Calculated properties

When a free-standing (101) film of 6 cation layers cut from tetragonal (P42/nmc) ZrO2 (indexed on a 3.6 × 3.6 × 5.2 Å cell, bare, doped with 1 Al for Zr and 1 F for O per 45 Å² cell, dopants in the middle layers) is calculated with LDA on r2SCAN+rVV10 geometries (remark: not checked against measurements), the solution energy (taking up corundum and HF and giving off monoclinic ZrO2 and H2O) is 0.270 eV per Al and the magnitude of the change on doping in the vacuum-level step is 0.04 eV.